Crystal & Space group & System & Functional & Remark & Classical electron trapping barrier from configuration-coordinate potential energy curves, defect charge +1 before capture [eV] \\
\hline
monoclinic HfO2 & P21/c & P on O's site, on the O site with 3 Hf neighbours at a mean 2.08 Å, net spin 0 μB at charge +1 and 1 μB at charge 0 & HSE & it has rearranged away from the named sites; a lower electronic state was found; one charge is never the lowest (negative U); the carrier changes its orbital on the way; from an extrapolated curve; such barriers missed their lab check, and real ones can be far lower & 0.00 \\